DFT results

GaInO4Zn (space group P2/m, #10), (v_Zn–Si_Ga) defect complex, Ga and Zn ordered in rows, charge -1, atom: Si with 4 O at 1.62 to 1.68 Å, part of the defect
functional: HSE06 ΔSCF on r²SCAN geometries
remark: such values missed their lab check; the frozen core may make Si's shifts 10 to 20% too large
core-level Si 2p binding-energy shift (relative to Si on Ga's site at charge +1): -0.82 eV

SiO2 in the amorphous state, one NO molecule, passing through one cell's bottleneck ring (9 Si, 9 O), centered 2.25 Å from the nearest glass atom before insertion, nearest contact O···O = 2.51 Å
functional: transition-state theory on r²SCAN+rVV10
remark: not checked against measurements; a learned potential made the glass; the search can miss sites where the gas takes an electron or reacts; uncertain by an order of magnitude or more; a real film may be far more permeable
log10 of the permeability in mol/(m s Pa) (that cell's, dilute gas, 25 °C): -27.1
log10 of the permeability in mol/(m s Pa) (that cell's, dilute gas, 200 °C): -22.8
log10 of the permeability in mol/(m s Pa) (that cell's, dilute gas, 400 °C): -20.5
log10 of the permeability in mol/(m s Pa) (that cell's, dilute gas, 900 °C): -18.1